Within r2SCAN+rVV10, Ca-doped, O-deficient Pca2_1 HfO₂ with Ca on 3.12% of cation sites and O vacancies on 1.56% (charge-compensating) plus 3.12% (uncompensated) of the O sites (zero stress, single Hf₃₁CaO₆₁ SQS, homogeneous polarization switching via the tetragonal phase) (remark: not checked against measurements) is found to have an energy of the reversed state relative to the start, with the dopants left in place of 28.0 meV per formula unit and a spontaneous polarization (half the charge switched along c) of 48.8 μC/cm².
Pca2₁ ZrO₂ with Zn on 6.25% and Mo on 6.25% of the cation sites (zero stress, single Zr₂₈Zn₂Mo₂O₆₄ SQS, homogeneous polarization switching via the tetragonal phase) was studied in r2SCAN+rVV10 (remark: not checked against measurements; the tetragonal structure is distorted), where its energy of the reversed state relative to the start, with the dopants left in place equals -2.1 meV per formula unit and its spontaneous polarization (half the charge switched along c) equals 52.2 μC/cm².
Within DFT (LDA), Pca2₁ ZrO₂ with Zn on 3.12% and Mo on 3.12% of the cation sites (at zero stress, one Zr₃₀ZnMoO₆₄ SQS realization, spatially uniform switching, roles of polar and spacer layers exchanged) (remark: not checked against measurements) is found to have an energy of the reversed state relative to the start, with the dopants left in place of -1.0 meV per formula unit and a spontaneous polarization (half the charge switched along c) of 55.6 μC/cm².